First-principles data

* Al3CuTi2 [P63/mmc]: HSE density of states within about 0.4 eV of the Fermi level 0.361 states/eV per atom, spin polarisation near the Fermi level -34.01 %, largest spin moment on one atom 0.818 μB
* SrCuMnGe2 [C2]: HSE (remark: not the ground state) density of states within about 0.4 eV of the Fermi level 0.290 states/eV per atom, spin polarisation near the Fermi level 6.49 %, largest spin moment on one atom 3.943 μB
* PtBr3 [P321]: r²SCAN density of states within about 0.4 eV of the Fermi level 0.479 states/eV per atom
* Nb2SSeTe2 [P3m1], biaxially strained by +0.5% in the (0001) plane: SCAN+rVV10 density of states within about 0.4 eV of the Fermi level 0.726 states/eV per atom
* ZrB2C [R-3m], on the lattice of UB2C: r²SCAN density of states within about 0.4 eV of the Fermi level 0.304 states/eV per atom
* GaAlHgNi3 [Pmmm], biaxially strained by +0.5% in the (001) plane: r²SCAN density of states within about 0.4 eV of the Fermi level 0.462 states/eV per atom, energy relative to the unstrained cell 0.410 meV/atom, mean in-plane stress, positive in tension 0.965 GPa
* TaHf2Cu6As6 [P-31m], biaxially strained by +1.5% in the (11-20) plane: r²SCAN density of states within about 0.4 eV of the Fermi level 0.341 states/eV per atom, energy relative to the unstrained cell 4.193 meV/atom, mean in-plane stress, positive in tension 2.779 GPa
* CaNi2Pd2Al6 [Amm2]: r2SCAN+rVV10 density of states within about 0.4 eV of the Fermi level 0.362 states/eV per atom
* PtPd5Ni6 [Pmm2]: GGA-PBEsol (remark: doubtful) density of states within about 0.4 eV of the Fermi level 1.637 states/eV per atom, spin polarisation near the Fermi level -54.04 %
* Al3Co2Ni [I4/mmm]: DFT-LDA density of states within about 0.4 eV of the Fermi level 0.566 states/eV per atom, largest spin moment on one atom 0.000 μB
* TaNb2MoS8 [P-6m2], +3% uniaxial strain along [1-100]: vdW-DF-cx density of states within about 0.4 eV of the Fermi level 0.538 states/eV per atom
* IrCaP [Pmc21]: DFT-LDA density of states within about 0.4 eV of the Fermi level 0.561 states/eV per atom
* NiAgB2Cl8 [P-3m1]: LDA+U (remark: doubtful: the average over energy may be far from the value at the Fermi level itself, and can even change the other way) density of states within about 0.4 eV of the Fermi level 0.239 states/eV per atom
* VZr2HfN4 [Cm], -0.75% strain applied along the [100] axis: HSE density of states within about 0.4 eV of the Fermi level 0.189 states/eV per atom, largest spin moment on one atom 1.875 μB
* Zr8SiC3 [R-3m], at a pressure of 4 GPa: AM05 density of states within about 0.4 eV of the Fermi level 0.561 states/eV per atom
* GeSi6C6Sn [R3m]: r²SCAN density of states within about 0.4 eV of the Fermi level 0.092 states/eV per atom